Calculated properties

crystal, symmetry, method, result
K5CsF6, C2/m, r2SCAN, Vzz at the Cs nucleus 1.63 ×10²¹ V/m²; EFG asymmetry (Cs) 0.50; size of the Cs NMR quadrupolar coupling CQ 0.135 MHz; highest-frequency Cs NQR line 0.028 MHz
RuBr4F6, P2_1/c, r²SCAN+rVV10, nearest-neighbour Ru–F distance 1.85 Å; first-neighbor distance r(Br–Br) 2.26 Å